According to MACE-MPA-0+D3(BJ) (machine-learned potential), ordered Hf0.5Ti0.5I4 in No. 5 has an E_form of -1.19 eV/atom.